DFT results

Crystal  Space group  Case  Functional  Result
the reaction SiH(CH3)3* → Si(CH3)3* + H* on Cu(111)  -  -  RPBE//rev-vdW-DF2  ETS relative to the gas-phase reactant 0.72 eV
β-Si3N4  P63/m  Hf on Si's site next to Mg on Si's site, charge 0, C1 symmetry  HSE06 at r²SCAN's lattice  mean Mg–N distance (defect Mg to 3 N neighbours) 1.919 Å